Calculated properties

Formula	System	Theory	Remark	Dissociation energy at 0 K [eV]
gas-phase dissociation Ir(EtCp)2⁺ → Ir(EtCp) + EtCp⁺	-	ωB97M-V//ωB97X-D3(BJ)	not checked against measurements; a ground state's spin is unsure	8.78
dissociation of C7F8⁺ into C6F5⁺ and CF3 in the gas phase	parent molecule: octafluorotoluene	ωB97M-V//ωB97X-D3(BJ)	not checked against measurements; a ground state's spin is unsure; spin-contaminated	4.62
the gas-phase dissociation ZrFCl2⁻ → ZrFCl + Cl⁻	-	ωB97M-V//ωB97X-D3(BJ)	not checked against measurements; a ground state's spin is unsure	3.07
gas-phase dissociation CoCl2(tmeda)⁺ → CoCl2 + tmeda⁺	tmeda: tetramethylethylenediamine	ωB97M-V//ωB97X-D3(BJ)	not checked against measurements	1.50
the gas-phase dissociation SiCl2(OH2)⁻ (in loosely held pieces) → SiCl2⁻ + H2O	-	ωB97M-V//ωB97X-D3(BJ)	not checked against measurements	0.41
Br atom loss from gas-phase RuOBr2⁻ to give RuOBr⁻	-	ωB97M-V//ωB97X-D3(BJ)	not checked against measurements	3.47
the gas-phase dissociation NHF2⁺ → NF2⁺ + H	-	ωB97M-V//ωB97X-D3(BJ)	not checked against measurements	3.50
gas-phase dissociation Ni(CO)2(CNMe)⁻ → Ni(CO)2⁻ + CNMe	CNMe: methyl isocyanide	ωB97M-V//ωB97X-D3(BJ)	not checked against measurements; the double hybrid and the other functionals disagree	1.37